r2SCAN predicts that a randomly mixed alloy of Y0.75Bi0.25VO4 (I4_1/amd, #141) has an E_f of -3.0 eV atom⁻¹.
r2SCAN gives a (101)-oriented surface of NdCr4Al8 (I4/mmm, #139) (Al-terminated, with Al and Cr2Al2 beneath and, on the other side, NdCr2Al2-terminated, with Al beneath) an average surface formation energy of 1.59 J/m² and an isotropic part of the mean tensile surface stress of 0.5 N/m.